A (010)-oriented surface of monoclinic CuAlSeTe (Cc) (4.1 Å thick layer) was studied in WC, where its EA equals 3.1 eV. Within r²SCAN, a (010)-oriented surface of monoclinic In2AlBSb4 (Cm) (4.3 Å thick layer) is found to have an EA of 3.9 eV. The (100) surface of Cu2GeSe2Te (Imm2) (4.0 Å film) was studied in HSE06 (remark: doubtful: this k-mesh is coarse for a metal), where its EA equals 4.0 eV. Within r²SCAN+D3(BJ)-ATM, a (100)-oriented surface of monoclinic In5GaAs2Sb4 (C2) (6.7 Å thick layer) is found to have an EA of 4.4 eV. Within PBEsol, a (010)-oriented surface of monoclinic TiSi3C4 (Cm) (4.7 Å thick layer) is found to have an EA of 4.6 eV. Within r²SCAN+D3(BJ), a sheet of triclinic LiInI4O12 (P-1) (2L) is found to have an EA of 3.4 eV. A (10-10)-oriented surface of rhombohedral Ba2NF (R-3m) (3.4 Å thick layer) was studied in r²SCAN+D3(BJ), where its EA equals 1.4 eV. A sheet of monoclinic Hf2ZrSn2S10 (Cm) (2L) was studied in HSE06+D3(BJ), where its EA equals 5.6 eV.